Boltzmann equation in r2SCAN, with Al's mass set to 69.7 run on BiAlO3 in Pcca, temperature: 300, mass of: Al, mass: 69.7 finished: share of the lattice thermal conductivity that is tunnelling between modes at 300 K by the Boltzmann equation in r2SCAN, with one element's mass changed = 10.89 %, share of the heat-carrying phonons' scattering that is by four-phonon collisions at 300 K by the Boltzmann equation in r2SCAN, with one element's mass changed = 10.8 %, free path beyond which half of the heat is carried at 300 K by the Boltzmann equation in r2SCAN, with one element's mass changed = 13.2 nm, lattice thermal conductivity along a at 300 K by the Boltzmann equation in r2SCAN, with one element's mass changed = 5.46 W/(m K), lattice thermal conductivity along b at 300 K by the Boltzmann equation in r2SCAN, with one element's mass changed = 4.28 W/(m K), lattice thermal conductivity along c at 300 K by the Boltzmann equation in r2SCAN, with one element's mass changed = 2.61 W/(m K)
r²SCAN run on HoAlO3 (holmium orthoaluminate) in Pnma, #62 (remark: with a line 72% as strong at 304 cm⁻¹) finished: strongest Raman line between 120 and 400 cm⁻¹ = 355 cm⁻¹
r2SCAN+rVV10 run on Ca5Sn2As6 in Pbam, #55 finished: density = 4.46 g/cm³, energy above competing phases = -15 meV/atom, cohesive energy = 3.85 eV/atom
strained cells' stresses (r2SCAN+rVV10) run on Mg2CdSe3 in Cc, #9 finished: longitudinal modulus, as AMSET was given it = 73 GPa
strained cells' levels (r2SCAN, without spin-orbit coupling) run on chalcopyrite copper thiogallate finished: holes' deformation potential = 1.4 eV
r²SCAN run on HfCuSi2 in P4/nmm, #129 finished: density = 8.22 g/cm³, energy above competing phases = 8 meV/atom, cohesive energy = 5.37 eV/atom, states at Fermi level = 0.34 per eV per atom
r²SCAN run on GdCo3B2 in P6/mmm, #191 (remark: the magnetic order is undecided) finished: largest atomic moment = 7.05 μB, magnetisation = 0.00 T, size of the spin polarisation at Fermi level = 0.00 % [lab value: saturation moment per atom = 1.15 μB]
r2SCAN with spin-orbit coupling run on Pb3CdSe4 in Pm-3m, #221 finished: band gap by r2SCAN with spin-orbit coupling = 0.00 eV
r²SCAN run on LuCo3Be2 in P6/mmm, #191 finished: volume = 12.1 Å³ per atom
G₀W₀@r2SCAN run on Zr3SiO8 in I-42m, #121 finished: complexity factor of the holes by G0W0 = 1.8, hole mass by G0W0, in the lightest direction = 2.85 mₑ, hole mass by G0W0, in the heaviest direction = 3.05 mₑ, assured complexity factor of the holes by G0W0 = 1.8, assured density-of-states mass of the holes by G0W0 = 3.92 mₑ
r²SCAN run on chalcopyrite copper aluminium disulphide in I-42d, #122 finished: lattice thermal conductivity along a at 300 K by the Boltzmann equation in r2SCAN = 7.13 W/(m K), lattice thermal conductivity along b at 300 K by the Boltzmann equation in r2SCAN = 7.13 W/(m K), lattice thermal conductivity along c at 300 K by the Boltzmann equation in r2SCAN = 6.90 W/(m K), free path beyond which half of the heat is carried at 300 K by the Boltzmann equation in r2SCAN = 318.9 nm, mean lattice thermal conductivity with one isotope of each element at 300 K by the Boltzmann equation in r2SCAN = 7.08 W/(m K), share of the heat-carrying phonons' scattering that is by four-phonon collisions at 300 K by the Boltzmann equation in r2SCAN = 14.2 %
HSEsol run on Zn3Al2Te6 in R3, #146 finished: calculated least direct gap = 2.53 eV, calculated band gap with spin-orbit coupling = 2.22 eV, density = 5.21 g/cm³, energy above competing phases = 20 meV/atom
r²SCAN run on Li4OsH6 in R-3c, #167, (10-10) surface plane finished: surface energy = 0.71 J/m²
r2SCAN+rVV10 run on KSbS2 in C2/c finished: net moment = 0.00 μB per atom
r2SCAN+rVV10 run on Ba8HfTi7O24 in I4mm, #107, (100) surface plane finished: surface energy = 1.35 J/m²
r2SCAN+rVV10 run on Ho2O2(SO4) (holmium oxysulfate) in C2/c, #15 finished: bulk modulus = 146 GPa
r²SCAN run on CoPd2 in Immm, #71, (110) surface plane finished: work function = 4.85 eV
r²SCAN run on Lu3Pt4 in R-3, #148 finished: product of λ and the phonons' mean square energy = 27 meV², logarithmic mean energy of the phonons that couple in r2SCAN = 7.0 meV
r²SCAN run on ScAg2In4 in P4/mmm finished: volume = 22.1 Å³ per atom
r2SCAN, from the Fermi surface run on Ba2NbO4 in I4/mmm finished: mean plasma frequency = 2.75 eV
r²SCAN run on Cu2SiTeSe2 in Imm2, #44 finished: energy of formation = -0.28 eV per atom
Boltzmann equation in r2SCAN run on Cu2GaBSe4 in I-4, #82 finished: share of the lattice thermal conductivity that is tunnelling between modes at 300 K by the Boltzmann equation in r2SCAN = 2.00 %, ratio of the best direction's lattice thermal conductivity to the worst's at 300 K by the Boltzmann equation in r2SCAN = 1.09, lattice thermal conductivity in its worst direction at 300 K by the Boltzmann equation in r2SCAN = 5.17 W/(m K), mean width of the phonons, as a share of their frequency, at 300 K by the Boltzmann equation in r2SCAN = 1.80 %, mean lattice thermal conductivity at 300 K by the Boltzmann equation in r2SCAN = 5.33 W/(m K)
r2SCANh, of the electrons alone, at long wavelengths run on Ge3P4 in P-43m finished: birefringence = 0.000, refractive index = 3.533
HSE run on BaCaSn in Pnma, #62 finished: calculated band gap = 0.58 eV
r2SCAN+rVV10 run on Tm4Bi3Te in Cmmm, #65, (201) surface plane finished: surface energy = 0.66 J/m²
r2SCANh run on NaCuSe2 in P21/c finished: calculated band gap = 1.04 eV
r²SCAN run on Li2ZnGeSe4 in I-4, #82 finished: energy of formation = -0.91 eV per atom
Boltzmann equation in r2SCAN run on Cu2HgGeTe2S2 in C2, #5 (remark: without scattering by electrons) finished: ratio of the lattice thermal conductivity in r2SCAN at 300 K in the best direction to that in the worst = 1.33, lattice thermal conductivity in r2SCAN at 300 K in the worst direction = 1.31 W/(m K), mean lattice thermal conductivity at 300 K by the Boltzmann equation in r2SCAN = 1.52 W/(m K)
GGA-PBEsol run on Li2SrZn2Si2 in R-3m, #166 finished: net moment = 0.00 μB per atom
r2SCAN+U run on LaCrPO6 in Cc, #9 finished: volume = 11.6 Å³ per atom
r2SCAN+rVV10 run on Zr6ZnBi2 in P-62m, #189 finished: energy of formation = -0.43 eV per atom
linear response in r2SCAN run on Sc5SiSe5 in Cm, spin-orbit: if heavy finished: electron-phonon coupling λ = 0.18